* Ni_Si substitutional defect at the (112) symmetric [1-10]-tilt grain boundary in C11b MoSi2, Γ = 1/0.82 atoms/nm²: r2SCAN (remark: not checked against measurements; the solute relaxes over 1 Å off that site) E_seg at the most stable segregation site, relative to a substitutional site in bulk MoSi2 (negative if bound) -1.16 eV
* Mo substituting for Si at the coincidence interface of tetragonal MoSi2(110) with two sheets of graphene, substituting for Si 0.6 Å from the interface plane, one antisite atom per 0.71 nm², matched at 4:13 surface cells, rotated by 13.9°, graphene strained by 2.1% and 1.8%: r2SCAN+rVV10 (remark: not checked against measurements; an idealized interface, with no sites tried inside the graphene; the antisite atom relaxes over 1 Å off that site) solute segregation energy, referenced to a substitutional site in bulk MoSi2 (negative values favour segregation) -3.12 eV
* Cl substituting for Mo at the coincidence interface of tetragonal MoSi2(110) with Ti(0001), one solute atom per 0.71 nm², matched at 4:9 surface cells, rotated by 0.1°, Ti strained by 2.8% and 2.5%: RPBE (remark: not checked against measurements; an idealized interface, with no sites tried inside the Ti) E_seg at the most stable segregation site, relative to a substitutional site in bulk MoSi2 (negative if bound) -4.03 eV
* B substituting for Si at the coincidence interface of tetragonal MoSi2(110) with Ta-terminated WC-type TaN(0001), substituting for Si 0.6 Å from the interface plane, one solute atom per 0.71 nm², matched at 4:9 surface cells, rotated by 0.1°, TaN strained by 2.8% and 2.5%: r2SCAN (remark: not checked against measurements; an idealized interface, with no sites tried inside the TaN) solute segregation energy, referenced to a substitutional site in bulk MoSi2 (negative values favour segregation) -0.53 eV